Calculated properties

Formula	Symmetry	System	Functional	Remark	Isotropic ²⁹Si hyperfine coupling a [MHz]	Axial ²⁹Si hyperfine coupling b (A∥ = a + 2b) [MHz]
diamond cubic Si	Fd-3m	interstitial Ru, charge -1, spin 1/2, about D2d symmetry, nucleus: Si with 4 Si at 2.35 to 2.36 Å, 5.94 Å from the atom with the most spin, mean of 4 alike	DD-PBE0 on HSE06 geometries	the isotropic part lacks core polarization	3.59	-0.20